First-principles data

Crystal, Space group, Theory, Formation enthalpy [eV atom⁻¹]
orthorhombic hafnium tantalum germanide (HfTaGe), "Pnma, orthorhombic", DFT (r2SCAN), -0.6
rhombohedral scandium zirconium nitride (Sc₈ZrN₆), "R3̄, rhombohedral", DFT (r2SCAN), -1.7